Simulation summary

half-Heusler LiMgSb; DFT-HSE06; computed direct gap Eg^dir 2.51 eV
half-Heusler PdSbY; DFT-HSE06; computed direct gap Eg^dir 1.35 eV
sodium zinc antimonide (P4/nmm, No. 129); DFT-HSE06; computed direct gap Eg^dir 0.07 eV
InNaSe2 (R-3m, No. 166); DFT-HSE06; computed direct gap Eg^dir 2.11 eV
cubic rubidium lead bromide; DFT-HSE06; computed direct gap Eg^dir 2.12 eV